Calculated properties

## TmIrSn in P-62m, (10-10) surface, ending in Tm over Ir
r2SCAN meta-GGA results
outer atoms move out from slab middle (Tm): -0.20 Å

## ScTi$_4$N$_5$(010) surface in No. 71, outermost layer ScTi$_4$N$_5$, subsurface ScTi$_4$N$_5$
r2SCAN meta-GGA results
outer atoms move out from slab middle (N): 0.03 Å
outer atoms move out from slab middle (Sc): 0.04 Å
outer atoms move out from slab middle (Ti): -0.14 Å

## Pd$_4$B(010) surface in No. 15, outermost layer 2 Pd, subsurface B
r2SCAN meta-GGA results
outer atoms move out from slab middle (Pd): -0.07 Å

## KAu(IO$_3$)$_4$(100) surface in No. 5, outermost layer half a layer of O, subsurface half a layer of O and I
r2SCAN meta-GGA results
outer atoms move out from slab middle (O): 0.11 Å